When tin replacing zinc (Sn_Zn) in zinc-blende ZnTe (net spin moment: 1 μB for charge +1, 0 μB for charge 0) is calculated with r2SCAN + one-dimensional multiphonon theory with HSE06 coupling (remark: other routes probably dominate; such values missed their lab check badly, and real capture can be far faster), the direct MPE electron capture cross section at 300 K (initial charge +1) is 1.4e-21 cm² and the direct multiphonon hole capture cross-section at 300 K, charge state 0 is 1.1e-21 cm².

When an iron interstitial (Fe_i) in alpha-aluminum(III) oxide (R-3c) (total spin moment of 2 μB in the +2 charge state and 3 μB in the +1 charge state, with a metastable structure in the +2 charge state) is calculated with HISS + one-dimensional multiphonon theory with HSE06 coupling (remark: a lower electronic state was found; other routes probably dominate; depends on where the coupling is taken; such values missed their lab check badly, and real capture can be far faster), the direct MPE electron capture cross section at 300 K (initial charge +2) is 3.7e-22 cm².

When a vacancy of N next to interstitial H in beta-Si3N4 (P63/m) (on the N site with 3 Si neighbours at a mean 1.73 Å, net spin 0 μB at charge +2 and 1 μB at charge +1) is calculated with DD-r2SCAN + one-dimensional multiphonon theory with HSE06 coupling (remark: one charge is never the lowest (negative U); other routes probably dominate; depends on where the coupling is taken; such values missed their lab check badly, and real capture can be far faster), the direct multiphonon hole capture cross-section at 300 K, charge state +1 is 5.9e-23 cm².

We ran HISS + one-dimensional multiphonon theory with HSE06 coupling on the nitrogen–magnesium complex (N_O–Mg_Zn) in indium gallium zinc oxide (P2/m) (cation-ordered structure, O site coordinated by 2 Ga + 2 Zn, average distance 1.99 Å, total magnetic moment 1 μB for q = +2 and 0 μB for q = +1, metastable configuration for q = +1) (remark: one charge is never the lowest (negative U); the pair isn't bound at some charges; other routes probably dominate; such values missed their lab check badly, and real capture can be far faster) and found that its direct MPE electron capture cross section at 300 K (initial charge +2) is 4.5e-16 cm².

When the nickel–indium complex (Ni_i–In_Si) in c-elemental silicon (total spin moment of 1 μB in the 0 charge state and 0 μB in the -1 charge state, with a metastable structure in the 0 charge state) is calculated with HSE06 + one-dimensional multiphonon theory (remark: from an extrapolated curve; other routes probably dominate; such values missed their lab check badly, and real capture can be far faster), the direct multiphonon hole capture cross-section at 300 K, charge state -1 is 3e-14 cm², the direct multiphonon hole capture cross-section at 150 K, charge state -1 is 2.3e-14 cm², the direct multiphonon hole capture cross-section at 450 K, charge state -1 is 3.8e-14 cm², the hole capture coefficient C_p at 300 K by direct multiphonon capture, initial charge state -1 is 4.6e-07 cm³/s and the activation energy of the hole capture cross section near 300 K for charge state -1 is 0.02 eV.

When F on O's site next to interstitial H in HfZrO4 (Pc) (on the O site with 1 Hf + 2 Zr neighbours at a mean 2.11 Å, net spin 0 μB at charge 0 and 1 μB at charge -1) is calculated with HISS + one-dimensional multiphonon theory with HSE06 coupling (remark: one charge is never the lowest (negative U); from an extrapolated curve; such values missed their lab check badly, and real capture can be far faster), the direct MPE electron capture cross section at 300 K (initial charge 0) is 5.4e-15 cm².

We ran HISS + one-dimensional multiphonon theory with HSE06 coupling on the zinc–beryllium complex (Zn_Ga–Be_Ga) in wurtzite gallium mononitride (net spin moment: 1 μB for charge +1, 0 μB for charge 0) (remark: one charge is never the lowest (negative U); other routes probably dominate; such values missed their lab check badly, and real capture can be far faster) and found that its direct MPE electron capture cross section at 300 K (initial charge +1) is 2.2e-21 cm².

We ran r2SCAN + one-dimensional multiphonon theory with HSE06 coupling on interstitial O in HfO2 (Pca21) (net spin 0 μB at charge +2 and 1 μB at charge +1, in a metastable form at charge +1) (remark: a lower electronic state was found; one charge is never the lowest (negative U); the carrier changes its orbital on the way; such values missed their lab check badly, and real capture can be far faster) and found that its direct multiphonon hole capture cross-section at 300 K, charge state +1 is 5.3e-18 cm².